{"compound": "zinc monoselenide", "space_group": "F-43m", "system": "vacant Se site at the Zn-core 30° Shockley partial dislocation, Burgers vector 1/6⟨112⟩, line along ⟨110⟩, glide plane (111), core structure: glide set, unreconstructed, one defect per 16.0 Å of line", "method": "HSE06 on r2SCAN geometries", "remark": "not checked against measurements", "equilibrium charge state q at the dislocation core for EF = E_VBM + Eg/2 [e]": 0.00, "stable q (bulk site, EF − EV = Eg/2) [e]": 2, "ε(+2/0) − E_VBM,bulk at the core [eV]": 0.75, "ε(0/-2) − E_VBM,bulk at the core [eV]": 1.62, "ε(+2/0) − E_VBM in the bulk [eV]": 1.40}
{"compound": "a-In–Ga–Zn–O with cation ratio In:Ga:Zn = 2:1:3", "system": "O atom (bonded to 1 Ga and 3 Zn at 1.87 to 2.10 Å), quenched, defect-free, sample ID 3", "method": "r2SCAN with semicore states", "remark": "such values missed their lab check; a learned potential made the glass", "C_Q(¹⁷O) [MHz]": -2.71}
{"compound": "reaction Ni(dmap)* → Ni* + dmap* on Ni/Si-terminated NiSi(111) precovered with 10.4 O per nm²", "system": "1.16 nm² cell, dmap: 1-dimethylamino-2-propoxide", "method": "rev-vdW-DF2", "remark": "this method missed its lab check on clean surfaces' barriers; the layer has a lower arrangement that the search missed; the surface itself rearranges; the layer rearranges into a lower form than its reference; the search may have missed a lower arrangement of the layer; may include a further rebuilding of the surface; the clean surface was searched harder than the layer; only an estimate, as no saddle converged", "ETS(covered) − ETS(clean), both relative to the gas phase [eV]": -0.45}
{"compound": "OH-terminated α-cristobalite SiO2(101) with 4.9 single Si-OH groups per nm²", "system": "band of the Si-O stretch of O bonded to Hf and Si (mixed with the Hf-O stretch of O bonded to Hf and Si; one mode per cell) at the reacting site after the step O-Hf(NEtMe)(OH)2* + H2O → O-Hf(OH)3* + HNEtMe (earlier: Hf(NEtMe)4 binds at O-H and loses NEtMe as HNEtMe, then H2O replaces the grafted group's NEtMe with OH, releasing HNEtMe (twice)), 1.6 nm² surface cell", "method": "rev-vdW-DF2", "remark": "not checked against measurements; the product may have lower forms", "surface-normal component of the infrared intensity per cell [km/mol]": 330}
{"compound": "h-BN", "space_group": "P63/mmc", "system": "B on N's site next to O on N's site, at the measured lattice, charge 0, spin 1/2, about C1 symmetry, nucleus: B with 2 N at 1.45 Å and 1 B at 1.58 Å, 1.58 Å from the atom with the most spin", "method": "r2SCAN on HSE06 geometries", "remark": "in a test radical the isotropic part was over 25% off the all-electron value", "a_iso(¹¹B) [MHz]": -15.2, "dipolar hyperfine coupling T of ¹¹B (A∥ = a_iso + 2T) [MHz]": 3.91}
{"compound": "alpha-Al2O3", "space_group": "R-3c", "system": "Cl on O's site next to Zr on Al's site, charge +1, spin 1/2, about C1 symmetry, nucleus: O with 3 Al at 1.80 to 1.96 Å and 1 Zr at 2.02 Å, 2.02 Å from the atom with the most spin", "method": "HSE06", "a_iso(¹⁷O) [MHz]": 0.31, "anisotropic ¹⁷O hyperfine coupling constant b (A∥ = a + 2b) [MHz]": -6.13, "¹⁷O CQ [MHz]": 2.25, "asymmetry of the EFG tensor": 0.39, "local spin population from Voronoi analysis [electrons]": 0.060, "PAW-sphere p spin population of the atom [electrons]": 0.016}
{"compound": "bare tetragonal SrTiO3(001), TiO2-ended", "system": "ordered monolayer of the carboxylic acid C13H26O2 (R-COOH → RCOO* + H*, R = dodecyl, H* on a surface anion)", "method": "r2SCAN+rVV10 on rev-vdW-DF2 geometries", "remark": "not checked against measurements; a small difference, which magnifies errors", "incremental reaction energy per added molecule (3.30 → 4.95 nm⁻², negative if exothermic) [eV]": -2.0}
{"compound": "the reaction cyclo[CH(CH2CH3)CH2CH2CH2CH2]* → cyclo[C(CH2CH3)CH2CH2CH2CH2]* + H* on Al-terminated NiAl(100)", "method": "harmonic transition-state theory on rev-vdW-DF2", "remark": "this method missed its lab check on barriers; further bonds break past the saddle", "log10 of the rate constant of the forward reaction in s⁻¹ at 200 °C": 2.3, "log10 of the rate constant of the forward reaction in s⁻¹ at 300 °C": 4.0, "log10 of the rate constant of the forward reaction in s⁻¹ at 400 °C": 5.2, "300 °C reverse rate constant per site at unit coverages, log10(k/s⁻¹)": 0.7, "log10 of the reaction probability per incident gas molecule at 300 °C": -7.8}
{"compound": "wurtzite indium mononitride", "system": "tungsten incorporated on the indium sublattice, defects of charge +3 at 1×10²⁰ cm⁻³, no scattering by free electrons or holes, mean over crystal directions", "method": "PBEsol (partly with r2SCAN force constants) + T-matrix and Boltzmann transport", "remark": "the same calculation in r2SCAN missed its lab check on dopants that give free carriers; the defect's scattering is probably a little low; from a small supercell, whose images affect the defect strongly; the host's gap nearly or wholly closes in this functional", "lattice thermal conductivity (T = 300 K, boundary mean free path Λb = 20 nm) [W m-1 K-1]": 8.36, "lattice thermal conductivity (T = 300 K, boundary mean free path Λb = 100 nm) [W m-1 K-1]": 16.7, "lattice thermal conductivity (T = 300 K, boundary mean free path Λb = 1000 nm) [W m-1 K-1]": 30.2}
{"compound": "Cl2 adsorbate on a clean GaAs(110) substrate", "system": "molecularly adsorbed at 0.74 per nm²", "method": "ωB97M-V//r2SCAN+rVV10", "remark": "the same calculation in r2SCAN+rVV10 missed its lab check; at best metastable, as a reacted form is lower in r2SCAN+rVV10", "E_ads (negative for stable adsorption) [eV]": -0.01}
{"compound": "Si", "space_group": "Fd-3m", "system": "interstitial Zn at the perfect 60° dislocation, Burgers vector 1/2⟨110⟩, line along ⟨110⟩, glide plane (111), core structure: glide set, with a 5/7 ring and its core atoms paired along the line, one defect per 15.4 Å of line", "method": "r2SCAN", "nearest-neighbor distance of Zn in bulk, q = +1 [Å]": 2.46, "Lowdin charge of Zn, bulk defect in charge state +1 [e]": 1.24, "m_Hirshfeld(Zn) in the bulk, q = +1 [Bohr magnetons]": 0.15}
{"compound": "Nb2O5 in the amorphous state", "system": "reaction Nb-O + NH3 → Nb-NH2 + H-O of one molecule with one Nb-O bond, site selected for a low-lying product state, Nb–O distance 1.86 Å, first shell of 5 O for the attacked Nb and 2 Nb for the leaving O, Nb–O–Nb = 110°", "method": "r2SCAN+rVV10", "remark": "a learned potential made the glass; other bonds change too; counted from a lower form of the glass", "zero-point contribution to the precursor-state energy (referenced to the gas-phase molecule and pristine glass) [eV]": 0.14}